Crystal & Symmetry & System & Theory & Result \\
\hline
Pt$_7$PdGeSi$_7$ & Pm, No. 6 & - & DFT (PBEsol) & average DOS within approximately ±0.4 eV of the Fermi level 0.255 states/eV per atom \\
Heusler LiNi$_2$Sn & - & (110) face, 10.6 Å film & DFT (PBE) & work function 4.11 eV \\